an N vacancy near the interface of SiO2 on the polar faces of GaN (depth 1.3 Å in the GaN, Ga-polar (0001) face against SiO2, interface 1) was studied in hybrid DFT (HSE06) (remark: one site in one model; the defect moves or rebonds away from this site; includes a wider rearrangement of the stack; its rebonding leaves an atom further out short of a bond; this method missed its lab check), where its +3/+1 CTL relative to the GaN VBM equals 1.79 eV.
Within TASK, a Ga vacancy near the interface of Al2O3 on GaN(0001) (interface 1: Ga-polar GaN(0001) against Al2O3, site 6.1 Å into GaN with 4 N neighbours) (remark: one site in one model; one charge is only metastable; the defect moves or rebonds away from this site; a broken-symmetry spin state; the same calculation in HSE06 missed its lab check) is found to have a +2/+1 CTL relative to the GaN VBM of -0.12 eV.